| compound | symmetry | case | experiment | method | remark | net magnetic moment μ [μB/atom] |
|---|---|---|---|---|---|---|
| La₆IrO₁₂ | R3̄ | +0.8% uniaxial strain along [0001] | - | DFT-PBEsol | - | 0.16 |
| MoCo3 | Pm-3m | - | - | WC | - | 0.08 |
| EuTi₂Ir₂ | I4/mmm | on the lattice of CaTi2Ir2 | - | r2SCAN+SOC | - | 1.46 |
| L12-ordered Ni₃Co | - | - | Ni3Co (Fm-3m): saturation moment per atom 0.9 μB (extrapolated to 0 K and infinite field, magnetic induction) | PBEsol+SOC | - | 0.90 |
| PtCoSi | F-43m | on the lattice of PtPdSi | - | DFT (LDA) | - | 0.00 |
| CaFe2I6 | C2/m | - | - | DFT (r2SCAN) | - | 0.89 |
| NiMoF₆ | R3̄ | - | - | DFT-PBEsol | - | 0.00 |
| NiC2N2S2 | C2/m | - | - | hybrid DFT (HSE06) | - | 0.29 |
| SrPdMnSiGe | C2 | - | - | HISS | - | 0.87 |
| MgMnC2O6 | R-3 | -0.5% biaxial strain in the (10-10) plane | - | DFT (r2SCAN) | - | 0.50 |
| Mn₃BiI₃ | Pm | - | - | DFT (LDA) | not the ground state | 2.01 |
| ZrVN₂ | Pmma | - | - | DFT (LDA) | - | 0.00 |
| Ag₂RuBr₆ | Fm3̄m | on the lattice of K2RuBr6 | - | OFR2 | - | 0.22 |
| Mn₂CdHgS₃Se | Pm | - | - | EV93 | not the ground state | 1.25 |
| CuMnAs | P4/nmm | -3% biaxial strain in the (001) plane | - | BLYP | not the ground state | 0.75 |
| Hf₃VN₄ | Pmmm | - | - | DFT (r2SCAN) | - | 0.27 |
| Fe6SiGe2 | P-62m | - | - | OFR2 | - | 1.38 |
| K2MoF5 | P4/mmm | - | - | hybrid DFT (HSE06) | not the ground state; doubtful: two programs disagree under PBEsol | 0.38 |
| La2FeZnO6 | R-3 | - | - | AM05 | - | 0.20 |
| Mn₃Mo | Immm | -0.8% biaxial strain in the (001) plane | - | WC | - | 0.84 |
| CrGe₄ | Im3̄m | - | - | DFT (LDA) | - | 0.32 |
| GdAgO₂ | R3̄m | - | - | DFT (r2SCAN) | - | 1.75 |
| TiCd₂ | P6/mmm | - | - | rMS-RPBEl | - | 0.46 |
| Ba3FeBi2O9 | P-3m1 | - | - | DFT (r2SCAN) | - | 0.30 |